Simulation summary

When HfRuSb (F-43m) is calculated with DFT (r2SCAN), the λ<sub>ep</sub> is 0.71, the percentage of the electron-phonon coupling constant λ from the three lowest branches is 45 %, the superconducting critical temperature T<sub>c</sub> is 4.0 K, the anisotropic superconducting transition temperature is 4.0 K, the Tc (McMillan) is 4.3 K and the Tc (Allen-Dynes) is 4.5 K. We ran DFT (r2SCAN) on TaTi<sub>7</sub>N<sub>8</sub> (Fm-3m, No. 225) and found that its λ<sub>ep</sub> is 0.94, its percentage of the electron-phonon coupling constant λ from the three lowest branches is 11 %, its superconducting critical temperature T<sub>c</sub> is 17 K, its anisotropic superconducting transition temperature is 17 K, its Tc (McMillan) is 18 K and its Tc (Allen-Dynes) is 18 K.